Computed values

formula, space group, case, method, result
Na2ZnBr4, "Pnma, No. 62", "point defect V_Zn⁰, Zn-rich", r2SCAN+rVV10, formation enthalpy 4.26 eV
SrTe3O8, "P42/m, No. 84", -, DFT-r2SCAN, theoretical bandgap energy 2.99 eV
YRh6As4, P-6m2, -, DFT-r2SCAN, bulk modulus K 194 GPa
Mg3Au2Cd, "P-3m1, No. 164", -, DFT-r2SCAN, E_form -0.47 eV per atom